[PET-OMAD-S+D3(BJ) (machine-learned potential)] Hf2SnGeO8 (space group #119), +2.25% shear strain between [110] and [001]: energy difference ΔE with respect to the unstrained lattice = 1.303 meV atom⁻¹, shearing stress (τ) = 1.554 GPa